Computed values

formula  symmetry  theory  mass per unit volume [g/cc]  formation energy with respect to competing phases [meV atom⁻¹]  atomization energy per atom [eV atom⁻¹]  density of states at the Fermi level [per eV per atom]
orthorhombic Zr5AgIn2  #65  r2SCAN meta-GGA  7.56  68  4.74  0.77